DFT results

Sc$_{5}$S$_{6}$ [C2/m]; PET-OMat-S (machine-learned potential); average volume per atom: 19.1 Å^3/atom
Sc$_{4}$Sn$_{3}$Ge [Pmm2]; r2SCAN; average volume per atom: 22.7 Å^3/atom